According to r2SCAN, a Ti vacancy in a stack of orthorhombic Hf0.5Zr0.5O2 between TiN(111) electrodes with 5.6 more O per nm² (electrode plane in contact with the oxide, interface 1, first shell of 3 N + 3 O, defect coverage 6.3×10¹³ cm⁻²) (remark: one site in one model) has a shortest O-O distance across the vacancy of 3.02 Å.